Calculations on Ir8In in I4/mmm with r2SCAN meta-GGA yield a lattice constant a of 8.271 Å, a lattice constant c of 3.898 Å, a density of 20.58 g/cm³, a mean distance to the nearest neighbour of 2.672 Å and a shortest distance between two atoms of 2.627 Å.

Calculations on the (11-20) surface of trigonal GaIrSrO6 in P312, no. 149 (7.7 Å film) with r2SCAN meta-GGA yield a surface energy of 0.8 J/m2.

With r2SCAN meta-GGA, we obtain for cubic Co16Ir4Al3Ti in P-43m, no. 215 (remark: doubtful) a density of states within about 0.4 eV of the Fermi level of 0.920 states/eV per atom, a spin polarisation near the Fermi level of -57.31 %, a largest spin moment on one atom of 1.850 μB and an energy of mixing from TiIrCo4 and AlIrCo4 in the F-43m structure of -0.701 meV/atom.

With DFT-LDA, we obtain for the neutral point defect Y_{i} in monoclinic YLa5As6 in C2/m, no. 12 (36-atom cell, from the pure elements) (remark: doubtful: it includes the strain energy of another functional's geometry) a formation energy of 1.4 eV.

Calculations on orthorhombic Au10CaBa in Pmmm, no. 47 with mBEEF yield a density of states within about 0.4 eV of the Fermi level of 0.343 states/eV per atom.

Calculations on the neutral point defect V_{Fe} in tetragonal NiRhFeMo in I-4m2, no. 119 (36-atom cell) with DFT (PBEsol) yield a density of states within about 0.4 eV of the Fermi level of 0.873 states/eV per atom, a spin polarisation near the Fermi level of -16.13 %, a net spin moment of the cell of 17.29 μB and a largest spin moment on one atom of 2.187 μB.

Calculations on cubic InZn4Ag in F-43m, no. 216 with r2SCAN meta-GGA (remark: doubtful) yield a density of states within about 0.4 eV of the Fermi level of 0.338 states/eV per atom.

With HSE06 hybrid DFT, we obtain for the neutral point defect V_{Ta} (site 3 of 3) in monoclinic WTa3S7Se in Cm, no. 8 (36-atom cell) a density of states within about 0.4 eV of the Fermi level of 0.424 states/eV per atom.

Calculations on a neutral Te interstitial in Cd5Se4Te in I-4 (30-atom cell, from the pure elements) with BEEF-vdW (remark: doubtful: it includes the strain energy of another functional's geometry) yield a formation energy of 2.5 eV.

With r2SCAN+SOC, we obtain for Ta substituting for Nb in NbW6Mo in P4/mmm (1 in 4) a density of states within about 0.4 eV of the Fermi level of 0.377 states/eV per atom.

With HSEsol, we obtain for the neutral point defect V_{Ir} in orthorhombic Al4Cu2Ir in Cmmm, no. 65 (28-atom cell) a density of states within about 0.4 eV of the Fermi level of 0.192 states/eV per atom.

Calculations on the neutral point defect C_{i} in cubic Co7Mn in Fm-3m, no. 225 (32-atom cell, Co-rich) with r2SCAN meta-GGA yield a formation energy of 1.1 eV.

Calculations on the (110) surface of orthorhombic Ni2Ta2GeSi in Pmc21, no. 26 (9.8 Å film) with DFT (PBEsol) yield a surface energy of 2.8 J/m2.

Calculations on rhombohedral SrBaSeTe in R3m, no. 160 with r2SCAN-L yield a mean electron effective mass of 0.42 m_e.

With BEEF-vdW, we obtain for rhombohedral Co3Fe4 in R-3m, no. 166 a density of states within about 0.2 eV of the Fermi level of 0.632 states/eV per atom, a spin polarisation near the Fermi level of -56.94 % and a largest spin moment on one atom of 2.740 μB.

Calculations on the point defect Pd_{Ni} in tetragonal Cu3Ni in I4/mmm, no. 139 (1 in 8) with DFT (PBEsol) yield a density of states within about 0.4 eV of the Fermi level of 0.579 states/eV per atom.

With PET-MAD-S 1.6 (machine-learned potential), we obtain for the neutral point defect V_{Pd} (next to 4 Cu and 8 Pd) in tetragonal BiCuPd6 in P4/mmm, no. 123 (32-atom cell, from the pure elements) a formation energy of 1.5 eV.

Calculations on the neutral point defect V_{O} (site 3 of 4) in monoclinic ZnGd2O4 in C2/m, no. 12 (28-atom cell, from the pure elements) with r2SCAN meta-GGA yield a formation energy of 4.6 eV.

With HSE12+SOC, we obtain for the (100) surface of ScZr2In3 in Cmmm (4.4 Å film) (remark: doubtful: it includes the strain energy of another functional's geometry) a surface energy of 1.3 J/m2.

Calculations on the point defect Cd_{Si} in cubic SiC2N4 in Pn-3m, no. 224 (1 in 4) with mBEEF (remark: doubtful: it includes the strain energy of another functional's geometry) yield a substitution energy of 6.0 eV.

With r2SCAN meta-GGA, we obtain for the (11-20) surface of rhombohedral Hg2NaKBr6 in R-3, no. 148 (3.6 Å film) an electron affinity of 3.5 eV.

Calculations on monoclinic Al2Zn4Sc3 in C2/m, no. 12 with r2SCAN meta-GGA yield a volume of 18 Å³/atom.

With MVS, we obtain for the point defect Ir_{Co} in orthorhombic CoFeSi in Pnma, no. 62 (12.5% Ir) a density of states within about 0.4 eV of the Fermi level of 0.758 states/eV per atom, a spin polarisation near the Fermi level of -56.13 %, a net spin moment of the cell of 24.62 μB and a largest spin moment on one atom of 2.651 μB.

With DFT (PBEsol), we obtain for the (001) surface of orthorhombic MoSi2 in Pnma, no. 62 (16.7 Å film) a surface energy of 2.9 J/m2.

With DFT-LDA, we obtain for a neutral Zn vacancy in SrZnC2N4 in P21/m (32-atom cell) (remark: doubtful: the moment doesn't fit the electron count, so bands are partly filled on this k-mesh) a net spin moment of the cell of 0.824 μB and a largest spin moment on one atom of 0.188 μB.

With DFT (PBEsol), we obtain for the point defect Ni_{Au} in trigonal Zn3Au2 in P-3m1, no. 164 (1 in 18) a density of states within about 0.4 eV of the Fermi level of 0.347 states/eV per atom.

Calculations on the (110) surface of Ti2RuNiSb2 in I-42d (10.6 Å film) with r2SCAN meta-GGA yield a surface energy of 1.7 J/m2.

With DFT (PBEsol), we obtain for the (111) surface of Mg6Si2N in Fm-3m (9.8 Å film) a surface energy of 0.8 J/m2.

With r2SCAN+SOC, we obtain for the neutral point defect V_{Pt} (next to 8 Pt and 4 Ti) in tetragonal GaPt6Ti in P4/mmm, no. 123 (32-atom cell) a density of states within about 0.4 eV of the Fermi level of 0.470 states/eV per atom.

Calculations on the point defect Pd_{Cu} in tetragonal CuO in P42/mmc, no. 131 (5% Pd) with DFT (PBEsol) yield a density of states within about 0.4 eV of the Fermi level of 0.560 states/eV per atom.

Calculations on tetragonal GeSc2Te4 in I-4m2, no. 119 with DFT (PBEsol) yield a formation energy of -0.8 eV/atom.

With DFT (PBEsol), we obtain for the (001) surface of monoclinic MoTa2Ge2Si4 in C2, no. 5 (13.2 Å film) a work function of 4.2 eV.